Q: What does PBE give for Mg2Cd2SeTe3 (Amm2) (+2% uniaxial strain along [001])?
A: The volume is 33.7 Å³ per atom.

Task: estimate the rVV10 result for α-beryllium chloride (No. 72) (ε_biax = -1% in the (100) plane).
Answer: electron effective mass 0.63 electron masses

Q: What does PET-OMat-S (machine-learned potential) give for MnNiF4 (No. 65) (ε_biax = -1% in the (001) plane)?
A: The volume is 12.5 Å³ per atom.

Task: estimate the r2SCAN result for Sc3AlN4 (P21/m).
Answer: calculated band gap 0.66 eV